Calculated properties

At the PBEsol ΔSCF on r2SCAN+rVV10 geometries level, a surface Al atom (bonded to 6 Al, and to Cl of the adsorbate; 0.3 Å above the adsorbate-free surface's top heavy atom) beside the adsorbed product of the step WCl5 → WCl4* + Cl* on clean Al(111) surface (surface concentration Γ = 0.91 nm⁻²) (remark: its lab check passed, but had no case like this; the product may have lower forms) shows a core-level Al 2p3/2 binding energy (from the Fermi level, calibrated to one measured line) of 73.02 eV and a core-level Al 2p3/2 binding-energy shift (relative to the substrate's own line) of 0.38 eV.
According to PBEsol ΔSCF on r2SCAN+rVV10 geometries, a surface Al atom (bonded to 5 O, and to F of the adsorbate; 1.6 Å below the adsorbate-free surface's top heavy atom) beside reacted HF (split into F (on Al) and H (on O)) on hydroxylated α-Al2O3(1-102) surface with 4.1 terminal and 4.1 bridging OH groups per nm² (surface concentration Γ = 0.82 nm⁻²) (remark: its lab check passed, but had no case like this; its calibration, in a metal, may not carry over; other products may be lower) has a core-level Al 2p3/2 binding energy (from the vacuum level of the adsorbate-free surface, calibrated to one measured line) of 79.06 eV.
At the HSE06 ΔSCF on r2SCAN+rVV10 geometries level, a surface Al atom (bonded to 3 N, and to O of the adsorbate; level with the adsorbate-free surface's top heavy atom; one of 2 alike) beside reacted hexafluoroacetylacetone (enol) (split into C5H2F5O2 (on Al and N) and F (on Al)) on clean (10-10)-oriented AlN surface (surface concentration Γ = 1.08 nm⁻²) (remark: its lab check passed, but had no case like this; its calibration, in a metal, may not carry over; other products may be lower) shows a core-level Al 2p3/2 binding energy (from the vacuum level of the adsorbate-free surface, calibrated to one measured line) of 78.59 eV.